Simulation summary

Q: What does r2SCAN give for LaIrSn (P-62m, hexagonal)?
A: The DOS within ~0.2 eV of EF is 0.622 states/eV per atom.

Q: What does HSE06 give for the (0 1 0) Y7Pd2S2 surface (Imm2, orthorhombic) (22.3-Å-thick slab)?
A: The DOS within ~0.2 eV of EF is 0.769 states/eV per atom.

Q: What does r²SCAN+D3(BJ) give for the (1 0 0) ScTiN surface (Pnma, orthorhombic) (10.6-Å-thick slab) (remark: doubtful: the cells may differ in a second way, such as a distortion that only some of them made, so their differences needn't come from the stated change)?
A: The DOS within ~0.2 eV of EF is 0.680 states/eV per atom.

Task: estimate the PBEsol result for Ta5Sb4 (I4/m).
Answer: DOS within ~0.2 eV of EF 0.383 states/eV per atom

Task: estimate the r2SCAN result for Ti2MoAu (Fm-3m, cubic).
Answer: DOS within ~0.2 eV of EF 0.925 states/eV per atom and mean magnitude of the group velocity on the Fermi surface 3.196 10⁵ m/s

Q: What does PBEsol give for the (1 1 0) Rh5Cu surface (C2/m, monoclinic) (13.6-Å-thick slab)?
A: The DOS within ~0.2 eV of EF is 1.680 states/eV per atom.

Q: What does BEEF-vdW give for the (0 0 1) WNiSi surface (Pnma, orthorhombic) (10.4-Å-thick slab)?
A: The DOS within ~0.2 eV of EF is 0.602 states/eV per atom.

Task: estimate the PBEsol result for W5Mo4 (C2/m, monoclinic).
Answer: DOS within ~0.2 eV of EF 0.511 states/eV per atom